Calculated properties

ScCu₂InO₄ (#12) by GGA-PBEsol -> volume per atom 13.2 Å^3/atom
Pb2SnTiO6 (Pmm2), +0.8% biaxial strain in the (001) plane by GGA-PBE -> volume per atom 14.9 Å^3/atom